Computed values

- zinc gallate (ZnGa2O4) (I41/amd), palladium-on-gallium substitution (PdGa), 1 in 8: WC (remark: doubtful: it includes the strain energy of another functional's geometry) substitution energy 4.46 eV
- rhombohedral bismuth(III) selenide, rhenium-on-bismuth substitution (ReBi), 1 in 14: r2SCAN+rVV10 substitution energy 2.30 eV
- Cd2HgSe2Te (Cm), antimony-on-selenium substitution (SbSe) (next to 2 Cd and 2 Hg), 1 in 12: DFT (LDA) (remark: doubtful: it includes the strain energy of another functional's geometry) substitution energy 1.52 eV
- ordered In0.75Al0.25P0.25As0.75 (Pm), cadmium-on-aluminum substitution (CdAl), 1 in 4: SOGGA (remark: doubtful: it includes the strain energy of another functional's geometry) substitution energy 1.12 eV
- Pt9SbY2 (P4/mmm), arsenic-on-antimony substitution (AsSb), 1 in 4: DFT-PBEsol substitution energy 0.94 eV
- AgCr4MnSe8 (I-4m2), antimony-on-selenium substitution (SbSe) (next to 3 Cr and 1 Mn), 1 in 16: DFT-HSE06 (remark: doubtful: it includes the strain energy of another functional's geometry) substitution energy 2.16 eV
- AgLaYZn (F-43m), lithium-on-silver substitution (LiAg), 1 in 8: DFT-HSE06 substitution energy 0.57 eV
- orthorhombic CaZrO3 (Pnma), Si substituting for O (3-fold site), 1 in 24: DFT-r2SCAN substitution energy 11.16 eV
- HfMgNiZn (F-43m), indium-on-magnesium substitution (InMg), 1 in 8: optB86b-vdW (remark: doubtful: it includes the strain energy of another functional's geometry) substitution energy -0.16 eV
- ordered Ta1.75Nb0.25C (P3m1), germanium-on-carbon substitution (GeC) (site 4 of 4), 1 in 16: DFT-r2SCAN (remark: doubtful) substitution energy 5.20 eV
- AlPt3 (I4/mcm), magnesium-on-aluminum substitution (MgAl), 1 in 8: DFT-HSE06 substitution energy 0.83 eV
- Cu2ZnSiS4 (Pmn21), I substituting for S (site 2 of 3), 1 in 16: SevenNet-0+D3(BJ) (machine-learned potential) substitution energy 1.14 eV
- inverse perovskite InNSc3, lead-on-indium substitution (PbIn), 1 in 7: DFT-r2SCAN substitution energy 0.27 eV
- Al2Au7Mg (Fmmm), lithium-on-gold substitution (LiAu) (11-fold site), 1 in 21: PET-OMat-S (machine-learned potential) substitution energy -0.24 eV
- SeTeZr (Cm), chlorine-on-tellurium substitution (ClTe) (site 1 of 4), 1 in 12: SG4 (remark: doubtful: it includes the strain energy of another functional's geometry) substitution energy -1.28 eV
- Cs3I6La (P42/m), selenium-on-iodine substitution (SeI) (5-fold site), 1 in 24: DFT-PBEsol substitution energy 2.14 eV
- InLiPdZr (F-43m), lead-on-indium substitution (PbIn), 1 in 8: AM05 (remark: doubtful: it includes the strain energy of another functional's geometry) substitution energy 0.81 eV
- In7GaP6Sb2 (Cm), Hg substituting for In (site 4 of 5), 1 in 14: vdW-DF3-opt2 (remark: doubtful: it includes the strain energy of another functional's geometry) substitution energy 1.10 eV
- Se4Tl3V (I-43m), chlorine-on-selenium substitution (Cl(Se)), 1 in 16: DFT-PBEsol substitution energy -0.35 eV
- ordered Ta0.5Nb2.5Ir (P-4m2), hafnium-on-niobium substitution (HfNb) (site 2 of 2), 1 in 20: BEEF-vdW (remark: doubtful: it includes the strain energy of another functional's geometry) substitution energy -0.19 eV
- MgIn2SnAs4 (I-42m), Bi substituting for Mg, 1 in 5: DFT-r2SCAN substitution energy 3.09 eV
- AgCu (R-3m), iridium-on-copper substitution (IrCu), 1 in 16: PET-OMat-S (machine-learned potential) substitution energy 0.59 eV
- magnesium boron nitride (Mg3BN3) (P4/mmm), silver-on-magnesium substitution (AgMg) (4-fold site), 1 in 24: PET-OMat-S (machine-learned potential) substitution energy 2.54 eV
- Al2CuLiSe4 (I-42m), germanium-on-aluminum substitution (GeAl), 1 in 8: DFT-HSE06 (remark: doubtful: it includes the strain energy of another functional's geometry) substitution energy 2.68 eV
- MgS3Te3Zn5 (P3m1), selenium-on-sulfur substitution (SeS) (next to 4 Zn), 1 in 9: DFT-PBEsol substitution energy 0.07 eV
- copper(I) nitride (Cu3N) (Pm-3m), molybdenum-on-copper substitution (MoCu), 1 in 24: WC (remark: doubtful: it includes the strain energy of another functional's geometry) substitution energy 1.98 eV
- Cu2Al3 (P-3m1), Mg substituting for Al (11-fold site), 1 in 18: DFT-r2SCAN substitution energy 0.03 eV
- La2Fe2Al2C (C2/m), K substituting for La, 1 in 8: DFT-HSE06 substitution energy 3.44 eV
- MoNb6Sn (Pm-3), arsenic-on-tin substitution (AsSn), 1 in 4: DFT-PBEsol substitution energy -0.62 eV
- Ga2LaPdSi (C2), nickel-on-silicon substitution (NiSi), 1 in 5: DFT-HSE06 substitution energy 0.78 eV
- Al2Mg6Sr (P4/mmm), potassium-on-strontium substitution (KSr), 1 in 4: DFT-PBEsol substitution energy 1.47 eV
- C6Hf5Ti (P4/mmm), zirconium-on-hafnium substitution (ZrHf) (site 3 of 3), 1 in 20: DFT-r2SCAN substitution energy 0.22 eV